r2SCAN+D4 run on ordered In0.75Ga0.25Se (space group P3m1), +2% biaxial (0001) strain at constant perpendicular cell length finished: theoretical min. direct gap = 0.422 eV
rev-vdW-DF2 run on β-germanium nitride (space group P6_3/m) finished: theoretical min. direct gap = 1.817 eV